[DFT (PBEsol)] scheelite-type ReNaO4 (0 0 1), 5.8 Å film: CBM depth below vacuum = 4.33 eV
[HSE06 hybrid DFT] TaSr2N3 (0 0 1) in C2/c, 18.7 Å film: CBM depth below vacuum = 1.80 eV